| Crystal | System | Functional | Remark | Result |
|---|---|---|---|---|
| N adsorbed on clean Mo(100), coverage 2.5 nm⁻² | reaction N(g) → N(surface), 0.79 nm² cell | rev-vdW-DF2//r²SCAN+rVV10 | r2SCAN+rVV10 missed its lab check; r2SCAN+rVV10's magnetism here may be an artefact | mean reaction energy between zero coverage and this coverage -7.67 eV |
| a-HfO<sub>2</sub> surface after ligand exchange of 3.3 OH/nm² by Cl, starting from 6.7 OH/nm² | reaction OH(surface) + HCl(g) → Cl(surface) + H2O(g), 1.20 nm² cell | rev-vdW-DF2//r²SCAN+rVV10 | not checked against measurements; a rebuilt layer, which a real surface needn't reach; one patch of a glass that a learned potential made | mean reaction energy between zero coverage and this coverage -0.37 eV; interval-averaged reaction energy (coverage from 1.7/nm² to the current coverage) -0.25 eV |
| Si(100) 2×1 with each dimer OH-capped on one atom and H-capped on the other, the OH-capped atoms all on the same side of the row, and 1.7 Cl per nm² substituted for OH | reaction OH(surface) + 1/2 Cl2(g) → Cl(surface) + 1/2 O2(g) + 1/2 H2(g), 1.18 nm² cell | RPBE//r²SCAN+rVV10 | r2SCAN+rVV10 missed its lab check on metals | mean reaction energy between zero coverage and this coverage 1.26 eV |
| rearranged OH-terminated amorphous Al<sub>2</sub>O<sub>3</sub> after adsorption of 0.9 HF/nm² | reaction HF(g) → HF(surface, split or whole), 1.11 nm² cell | rev-vdW-DF2//r²SCAN+rVV10 | not checked against measurements; a rebuilt layer, which a real surface needn't reach; one patch of a glass that a learned potential made | mean reaction energy between zero coverage and this coverage -1.75 eV |
| N adsorbed on clean Al(110), coverage 13.3 nm⁻² | reaction NH3(g) → N(surface) + 3/2 H2(g), 0.90 nm² cell | rev-vdW-DF2//r²SCAN+rVV10 | r2SCAN+rVV10 missed its lab check; a rebuilt layer, which a real surface needn't reach | mean reaction energy between zero coverage and this coverage -1.35 eV |
| initially clean anatase TiO<sub>2</sub>(101) after substitution of 2.6 O atoms per nm², each by 2 Cl | reaction O(surface) + Cl2(g) → 2 Cl(surface) + 1/2 O2(g), 1.16 nm² cell | rev-vdW-DF2//r²SCAN+rVV10 | not checked against measurements | mean reaction energy between zero coverage and this coverage -0.20 eV |
| N adsorbed on clean Cu(110), coverage 8.4 nm⁻² | reaction N(g) → N(surface), 0.72 nm² cell | r²SCAN+rVV10 | this method missed its lab check; a rebuilt layer, which a real surface needn't reach | mean reaction energy between zero coverage and this coverage -4.40 eV |
| Br adsorbed on clean Ir(111), coverage 5.2 nm⁻² | reaction 1/2 Br2(g) → Br(surface), 0.76 nm² cell | rev-vdW-DF2//r²SCAN+rVV10 | r2SCAN+rVV10 missed its lab check | mean reaction energy between zero coverage and this coverage -1.70 eV; interval-averaged reaction energy (coverage from 3.9/nm² to the current coverage) -1.61 eV |
| initially bare bixbyite In2O3(111), after replacing 1.7 O per nm² by 2 Cl each | reaction O(surface) + 2 HCl(g) → 2 Cl(surface) + H2O(g), 1.78 nm² cell | r²SCAN+rVV10 | not checked against measurements | mean reaction energy between zero coverage and this coverage -3.10 eV; interval-averaged reaction energy (coverage from 0.6/nm² to the current coverage) -3.03 eV |
| reconstructed clean β-Si<sub>3</sub>N<sub>4</sub>(0001) surface after replacement of 2.0 N atoms per nm² with 3 Cl each | reaction N(surface) + 3 HCl(g) → 3 Cl(surface) + NH3(g), 1.50 nm² cell | HSE06//r²SCAN+rVV10 | not checked against measurements; a rebuilt layer, which a real surface needn't reach; its edge-sharing tetrahedra may be unusually reactive | mean reaction energy between zero coverage and this coverage -7.19 eV; interval-averaged reaction energy (coverage from 1.3/nm² to the current coverage) -7.58 eV |
| 1L-MoS<sub>2</sub> after adsorption of 11.5 F/nm² | reaction HF(g) → F(surface) + 1/2 H2(g), 1.40 nm² cell | rev-vdW-DF2//r²SCAN+rVV10 | not checked against measurements; a rebuilt layer, which a real surface needn't reach; its electronic state is in doubt | mean reaction energy between zero coverage and this coverage 0.82 eV |
| RuAl(110) + 16.0 O/nm² (adsorbed on the bare surface) | reaction H2O(g) → O(surface) + H2(g), 1.00 nm² cell | rev-vdW-DF2//r²SCAN+rVV10 | r2SCAN+rVV10 missed its lab check; a rebuilt layer, which a real surface needn't reach; r2SCAN+rVV10's magnetism here may be an artefact | mean reaction energy between zero coverage and this coverage -1.46 eV |
| α-cristobalite SiO2(101) with 4.9 single silanols per nm², after replacing 3.7 OH per nm² by F | reaction OH(surface) + HF(g) → F(surface) + H2O(g), 1.63 nm² cell | RPBE//r²SCAN+rVV10 | not checked against measurements | mean reaction energy between zero coverage and this coverage -0.41 eV; interval-averaged reaction energy (coverage from 2.5/nm² to the current coverage) -0.39 eV |
| Si<sub>0.5</sub>Ge<sub>0.5</sub>(100)-(2×1):H surface (one H on each dimer atom) with 13.1 O per nm² then adsorbed | reaction 1/2 O2(g) → O(surface), 1.23 nm² cell | HSE06//r²SCAN+rVV10 | r2SCAN+rVV10 missed its lab check on metals; a rebuilt layer, which a real surface needn't reach; one random arrangement of the alloy | mean reaction energy between zero coverage and this coverage -3.70 eV; interval-averaged reaction energy (coverage from 6.5/nm² to the current coverage) -3.76 eV |
| O adsorbed on clean Rh(100), coverage 13.9 nm⁻² | reaction O(g) → O(surface), 1.15 nm² cell | r²SCAN+rVV10 | this method missed its lab check; a rebuilt layer, which a real surface needn't reach; its electronic state is in doubt | mean reaction energy between zero coverage and this coverage -4.62 eV |
| hydroxylated β-Ga<sub>2</sub>O<sub>3</sub>(010) (initially 5.8 terminal and 5.8 bridging OH/nm²) with 2.9 OH/nm² replaced by Cl | reaction OH(surface) + HCl(g) → Cl(surface) + H2O(g), 1.37 nm² cell | rev-vdW-DF2//r²SCAN+rVV10 | not checked against measurements | mean reaction energy between zero coverage and this coverage -0.54 eV; interval-averaged reaction energy (coverage from 0.7/nm² to the current coverage) -0.54 eV |